DFT results

| Formula | Space group | Case | Method | Remark | Result |
|---|---|---|---|---|---|
| SiH₂ on an otherwise clean Rh(111) surface | - | intact molecule, surface coverage 1.01 nm^-2 | r²SCAN+rVV10 | this method missed its lab check; partly dissociated, with a bond stretched by over 18%; at best metastable, as a reacted form is lower in r2SCAN+rVV10 | E_ad (negative values indicate attraction to the surface) -4.79 eV |
| a single Mo adatom on V(110) | - | - | GGA-PBEsol | - | distance to the closest V atom at the energetically most favorable site 2.24 Å; perpendicular height over the clean surface's highest atom, in the most favorable site 1.57 Å; q_Bader at the most stable adsorption site -0.47 e; unsigned Hirshfeld spin moment of the adatom in its ground-state adsorption site 0.00 Bohr magnetons |
| otherwise bare Si(001)-(2×1) | - | reaction Ga(CH3)2* → GaCH3* + CH3* (decomposition of an adsorbed fragment; the group's CH3 moves to a surface Si atom that is three or more bonds from its site, and its Ga atom bonds to a surface Si atom that is two bonds from its site) at the two atoms of one dimer (Si-Ga(CH3)2 and Si-CH3), 2.36 nm² surface cell | r²SCAN+rVV10 | this method missed its lab check on barriers; a state with two lone dangling bonds may have a lower, spin-polarized form | E_act 0.22 eV; reverse barrier height E_b,rev 1.53 eV |
| gas-phase dissociation CuF(vtms)⁺ (rearranged) → Cu(vtms)⁺ (rearranged) + F | - | vtms: vinyltrimethylsilane | ωB97M-V//ωB97X-D3(BJ) | not checked against measurements; the double hybrid and the other functionals disagree | reaction energy for dissociation at 0 K 2.38 eV |
| α-Al₂O₃ | - | Zn(Al) center, charge state -1, free-carrier scattering neglected, defect concentration 1 × 10²⁰ cm⁻³ | HSE06 (partly with r²SCAN force constants) + T-matrix and Boltzmann transport | the same calculation in r2SCAN missed its lab check on dopants that give free carriers; the defect's scattering is probably a little low | avg. phonon-defect scattering rate (ΔIFC only, f = 2 THz) 0.12 ns⁻¹; avg. phonon-defect scattering rate (ΔIFC only, f = 3 THz) 0.63 ns⁻¹; avg. phonon-defect scattering rate (ΔIFC only, f = 4 THz) 2.2 ns⁻¹; avg. phonon-defect scattering rate (ΔIFC only, f = 6 THz) 31 ns⁻¹; avg. phonon-defect scattering rate (ΔIFC only, f = 8 THz) 65 ns⁻¹; avg. phonon-defect scattering rate (ΔIFC only, f = 12 THz) 99 ns⁻¹ |
| YPt₂In | P6₃/mmc | crystal structure from r2SCAN | GGA-PBEsol | - | ⟨v_F⟩ 5.96 ×10⁵ m/s |
| single Cu vacancy in amorphous Cu₅₀Ta₅₀ | - | unweighted average over sites | r²SCAN | not checked against measurements; a learned potential made the glass; only 2 sites gave a value; sites were chosen for an easy hop of the host's atom | vacancy-mediated migration barrier of an adjacent Cu atom into the empty site 0.77 eV |
| wurtzite ZnO | P6₃mc | P(O) center, charge state q = 0, spin S = 1/2, defect density 1×10²⁰ cm⁻³ | r²SCAN + T-matrix and Boltzmann transport | this method missed its lab check; leaves out scattering by the defect's spin or reorientation; the change in the bonds probably reaches beyond the atoms calculated | avg. phonon-defect scattering rate (ΔIFC only, f = 1.5 THz) 18 ns⁻¹; avg. phonon-defect scattering rate (ΔIFC only, f = 2 THz) 62 ns⁻¹; avg. phonon-defect scattering rate (ΔIFC only, f = 3 THz) 60 ns⁻¹; avg. phonon-defect scattering rate (ΔIFC only, f = 4 THz) 48 ns⁻¹ |